DFT results

Calculations on La5CrPb3 (P-62m, no. 189) with r²SCAN yield a mean Bader charge (La) of 1.17 e, a mean Bader charge (Cr) of -0.63 e and a mean Bader charge (Pb) of -1.74 e. With r2SCAN+U, we obtain for Rb2PuCl6 (Cmc21, no. 36) a mean Bader charge (Rb) of 0.90 e, a mean Bader charge (Pu) of 2.27 e and a mean Bader charge (Cl) of -0.68 e.